Simulation summary

compound & symmetry & case & method & remark & result \\
\hline
holes self-trapped as a peroxide in the +2 charge state in amorphous gallium zinc oxide (Ga:Zn atomic ratio 1:5) & - & - & HSE06 (relaxed in HSE06) & a learned potential made the glass; not checked against measurements, and a related check on crystals missed & standard deviation over sites at the top of the valence band of the effective correlation energy U 0.32 eV \\
As_Ti defect 4.7 Å beneath the Si-terminated (111) surface of C54-TiSi$_2$ & - & axes a < b < c & RPBE on rescaled rev-vdW-DF2 geometries & the same calculation in rev-vdW-DF2 missed its lab check on pure metals; the clean surface is partly reconstructed & ΔE for host + AsH$_3$(g) → host with As in place of one Ti + 3/2 H$_2$(g) + Ti(s) 3.85 eV \\
4H-SiC (P63mc) at a substitutional N doping level of 7.6×10²⁰/cm³ (1.56% of C lattice sites) & - & periodic array of neutral dopants, site beside 4 Si (quasi-cubic), at the undoped r2SCAN lattice, site symmetry 3m, no spin-orbit coupling & TASK on r2SCAN geometries & not checked against measurements & calculated undoped host band gap 2.955 eV \\
gas-phase dissociative electron attachment e⁻ + WO2(NEtMe)2 → WO2(NEtMe)⁻ + NEtMe & - & - & r2SCAN-D4//ωB97X-D3(BJ) & not checked against measurements & thermochemical threshold at 0 K 2.14 eV \\
reaction AlH(N(CH3)2)2* → Al(N(CH3)2)2* + H* on Al-terminated Al3Ti(110) & - & - & harmonic transition-state theory on optB88-vdW//rev-vdW-DF2 & the same calculation in rev-vdW-DF2 missed its lab check on barriers & log10 of the rate constant of the forward reaction in s⁻¹ at 200 °C 8.9; log10 of the rate constant of the forward reaction in s⁻¹ at 300 °C 9.8; log10 of the rate constant of the forward reaction in s⁻¹ at 400 °C 10.4; log10(k$_{rev}$/s⁻¹) at 300 °C, per site at unit coverages 10.5; log10 of the reactive sticking probability at 300 °C 0.0 \\
H adsorbed on clean RuAl(110), coverage 12.0 nm⁻² & - & 1.00 nm² cell & rev-vdW-DF2//r2SCAN+rVV10 & r2SCAN+rVV10 missed its lab check on level shifts; r2SCAN+rVV10's magnetism here may be an artefact & WF 5.05 eV; Φ(modified) − Φ(unmodified) 0.12 eV \\
low-density SiO$_2$ glass & - & one CO2 molecule, at one cell's bottleneck, centred 3.01 Å from the nearest atom of the undisturbed glass, closest contact C to O 3.00 Å & transition-state theory on r2SCAN+rVV10 & not checked against measurements; the glass is a bond-switching model; what the saddle joins is unconfirmed; a lower path may be missing; the top is approximate, as no saddle converged; uncertain by an order of magnitude or more; a real film may be far more permeable & log10 of that cell's dilute-gas permeability in mol/(m s Pa) at 200 °C -11.5; log10 of that cell's dilute-gas permeability in mol/(m s Pa) at 400 °C -12.2; log10 of that cell's dilute-gas permeability in mol/(m s Pa) at 900 °C -12.8 \\
W(OH)Cl$_4$(ads) → WOCl$_4$(ads) + H(ads) on the W(110) surface & - & - & RPBE//rev-vdW-DF2 & this method puts whole depositions too far uphill & reaction energy at infinite separation of the adsorbed species -0.69 eV \\
single Mo adatom on Ru(0001) with Si in a quarter of its top layer & - & - & DFT (PBEsol) & the added element's arrangement is assumed & closest Ru separation at the energetically most favourable adsorption site 2.27 Å; Δz from the clean surface's topmost atom, at the most stable binding site 1.49 Å; Bader charge at the most stable site 0.35 e; absolute value of the Hirshfeld-projected spin moment on the adatom, most stable site 0.00 μB \\
isolated Pb atom on defective free-standing ML 1H-WSe$_2$ (one V_Se, upper Se sublayer) & - & where it lands from below & r2SCAN+rVV10 & this method missed its lab check & out-of-plane position relative to the sheet centre plane -4.50 Å \\
ZrHCl$_3$ → ZrCl$_3$ + H (gas phase) & - & - & CCSD(T)//ωB97X-D3(BJ) & not checked against measurements & bond dissociation energy at 0 K 2.93 eV \\
gas-phase reaction BH2(NiPr2) → BH2(NHiPr) + propene & - & - & ωB97M(2)//PBE0-D3(BJ) & not checked against measurements & single-step enthalpy barrier at 298 K 350.2 kJ mol⁻¹ \\
non-crystalline Al$_2$O$_3$ with 7.2 surface OH groups per square nanometer & - & reaction C4H11Si* + H* → C4H10 + H2Si* at a full inhibitor layer of butylsilane (bound by SiH3(nBu) + H* → SiC4H11* + H2; 2.7 per nm²), 1.11 nm² cell & r2SCAN+rVV10 & one patch of a glass that a learned potential made; the slab has a lower form & H–C separation at the saddle point for the bond that forms 1.23 Å; d$_{TS}$(Si–C) of the bond cleaved in the reaction 2.12 Å; d$_{TS}$(O–H) of the bond cleaved in the reaction 1.56 Å; TS imaginary frequency (lower bound) 293 cm^-1 \\
amorphous HfO2 on monolayer MoS2 & - & O dangling bond (backed by one Hf) (charge +1; 2.4 Å into the amorphous HfO2 from the interface; nearest its centre are O at 0.0 Å, O at 1.4 Å and Hf at 2.0 Å) in a stack & PBEsol on HSE06+D3(BJ) geometries & atoms' shifts narrowly missed their lab check; one small model of the interface; atoms move off their sites & initial-state O 1s core-electron binding energy shift (ΔCEBE) induced by the defect on one atom lying 3.4 Å from its centre, the higher in value of 2 classes at that radius 0.17 eV; O 1s ΔBE due to the defect (initial state, single atom, r = 3.5 Å from the defect centre) 0.03 eV; initial-state O 1s core-electron binding energy shift (ΔCEBE) induced by the defect on one atom lying 3.6 Å from its centre, the lower in value of 2 classes at that radius 0.19 eV; initial-state O 1s core-electron binding energy shift (ΔCEBE) induced by the defect on one atom lying 3.6 Å from its centre, the higher in value of 2 classes at that radius 0.34 eV \\
H at the Rh(111)/TaN(0001) coincidence interface with N-terminated WC-type TaN & - & one solute atom per 1.00 nm², matched at 16:13 surface cells, rotated by 13.9°, TaN strained by 1.5% and 1.5% & r2SCAN meta-GGA & not checked against measurements; an idealized interface, with no sites tried inside the TaN; the host has moments that may be an artifact; the fracture surfaces are metastable & bulk-to-free-surface segregation energy of an interstitial solute in rhodium, onto the Rh fracture surface (negative ⇒ segregation favoured) -0.87 eV \\
hydrogen interstitial (H_i) in a-In-Ga-Zn-O with In:Ga:Zn = 1:2:1 & - & charge +1, as a hydroxyl whose O is bonded to Zn at 1.90 Å, Ga at 1.90 Å, with the next O 1.65 Å from H & r2SCAN meta-GGA & a learned potential made the glass; this method's wavenumbers just missed their lab check & harmonic O–H stretch wavenumber 3252 cm^-1; length of the O–H bond 0.985 Å; H Bader charge 0.63 e \\
gas-phase reaction Sc(vinyl)Cl2 → ScCl2 + vinyl & - & - & a collision-limit estimate on PBE0-D3(BJ) & not checked against measurements & maximum possible log10 k∞ at 200 °C, k∞ in s⁻¹ -17.8; maximum possible log10 k∞ at 300 °C, k∞ in s⁻¹ -11.5; maximum possible log10 k∞ at 400 °C, k∞ in s⁻¹ -7.0 \\
the gas-phase dissociative electron attachment e⁻ + Ru(OMe)2 → Ru(OMe)⁻ + OCH3 & - & - & r2SCAN-D4//ωB97X-D3(BJ) & not checked against measurements; a ground state's spin is unsure & thermochemical threshold at 0 K 2.49 eV \\
the gas-phase reaction Ti(N(CH3)2)2Cl2 → Ti(CH3NCH2)Cl2 + HN(CH3)2 & - & - & ωB97M-V//PBE0-D3(BJ) & not checked against measurements & Δ$_r$H(298 K) 204.4 kJ mol⁻¹ \\
the gas-phase dissociative ionization e⁻ + SiMeI3 → SiMeI2⁺ + I + 2 e⁻ & - & - & r2SCAN-D4//ωB97X-D3(BJ) & not checked against measurements & thermochemical threshold at 0 K 9.96 eV \\
gas-phase reaction CH3CN → CH2CN + H & - & - & a collision-limit estimate on CCSD(T)//PBE0-D3(BJ) with Lindemann falloff & not checked against measurements & lg(k$_{upper}$ / s⁻¹) at 300 °C, 100 Pa of N$_2$ -21.3 \\
TiF$_4$ on clean NiAl(110) & - & coverage 1.08 per nm², intact & r2SCAN+rVV10 & this method missed its lab check & electronic adsorption energy ΔE$_{ads}$, exothermic negative -1.52 eV \\
HfZrO$_4$ & Cmmm & $\mathrm{P_{O}}$ defect, on the 4g site with 1 Hf + 2 Zr neighbours at a mean 2.10 Å & r2SCAN with HSE06 band edges & such peaks were too low in GaN; this method missed its lab check on levels & vertical emission energy for radiative hole capture by the -1 state 1.73 eV \\
tetragonal-phase (P4mm) PbTiO$_3$(001) with IrO$_2$-terminated SrIrO$_3$(001) top and bottom contacts shorted together & - & 17 cation planes thick, ending in PbO, cubic perovskite SrIrO3 strained to fit the film, abrupt single-domain model & TASK on r2SCAN+rVV10 geometries & not checked against measurements; a band edge is near the Fermi level in r2SCAN+rVV10, so carriers may spill into the film & E$_⊥$ in the film (normal to the film plane, negative if opposing P) -3.8 MV/cm \\
gas-phase reaction HfCpCl3 + Si(OH)(OSiH3)3 → Hf(OSi(OSiH3)3)Cl3 + CpH & - & second reactant: a molecular model of a lone silanol; surface modeled: silica & transition-state theory with Eckart tunneling on PW6B95-D3(BJ)//ωB97X-D3(BJ) & not checked against measurements; another of the model's groups binds in the highest saddle, which may lie too low & log10 k at 100 °C (high-pressure limit, k in cm³ molecule⁻¹ s⁻¹) -24.7; log10 k at 200 °C (high-pressure limit, k in cm³ molecule⁻¹ s⁻¹) -23.5; log10 k at 300 °C (high-pressure limit, k in cm³ molecule⁻¹ s⁻¹) -22.6; log10 k at 400 °C (high-pressure limit, k in cm³ molecule⁻¹ s⁻¹) -21.9 \\
Ta(NH)Br* → TaNBr* + H* on the N-terminated ε-TaN(10$\bar{1}$1) surface & - & - & harmonic transition-state theory on RPBE//rev-vdW-DF2 & - & log10 of the rate constant of the forward reaction in s⁻¹ at 200 °C 4.1; log10 of the rate constant of the forward reaction in s⁻¹ at 300 °C 5.6; log10 of the rate constant of the forward reaction in s⁻¹ at 400 °C 6.7; log10(k$_{rev}$/s⁻¹) at 300 °C, per site at unit coverages 0.6 \\
scandium–tungsten neutral-atom pair in isolation & - & lowest electronic state found, relative to the separate atoms & scalar-relativistic LDA & not checked against measurements & interaction energy ΔE$_{int}$ at 0.7 Å 625.2 eV; interaction energy ΔE$_{int}$ at 0.8 Å 362.6 eV; interaction energy ΔE$_{int}$ at 0.9 Å 214.3 eV \\
the Σ19 (532)[-111] symmetric tilt grain boundary in rock-salt MgO & - & - & DFT (PBEsol) & not checked against measurements & grain boundary energy 2.520 J m⁻² \\
CH$_2$NH* → CH$_2$* + NH* on Ni/Si-terminated NiSi(111) & - & - & rev-vdW-DF2 & - & TS C···N distance (bond cleavage) 2.40 Å; modulus of the imaginary harmonic frequency of the transition structure on a rigid slab 270 cm^-1; q$_{Bader}$(ads) at the TS -1.97 e; ZPE difference between transition state and initial state -0.14 eV \\
electron-induced loss of a singly charged chlorine cation from gas-phase AsO$_2$Cl leaving neutral AsO$_2$ and 2 free electrons & - & - & CCSD(T)//ωB97X-D3(BJ) & not checked against measurements & thermochemical threshold at 0 K 15.55 eV \\
oxygen vacancy with 2 incorporated fluorine atoms near the interface of amorphous HfO$_2$ on amorphous In$_3$GaZn$_2$O$_8$ & - & 6.4 Å into the amorphous In3GaZn2O8 from interface 1 & HISS & one site in one model; a lower structure may be missing; not checked against measurements & total binding energy with respect to 2 isolated F atoms (positive = stable), Fermi level at the a-In$_3$GaZn$_2$O$_8$ valence band edge 1.79 eV; total energy gain from adding 2 free F atoms, with the Fermi level in the middle of the gap of amorphous In$_3$GaZn$_2$O$_8$ 4.97 eV; total binding energy with respect to 2 isolated F atoms (positive = stable), Fermi level at the a-In$_3$GaZn$_2$O$_8$ conduction band edge 8.16 eV \\
C6H6 adsorbed on Rh(111) & - & - & RPBE//rev-vdW-DF2 & the same calculation in rev-vdW-DF2 missed its lab check; some starts fell apart, so it may be short-lived & adsorbate binding energy (negative = attractive) -0.61 eV; formation energy referenced to gas-phase CH$_4$ and H$_2$ 6.39 eV \\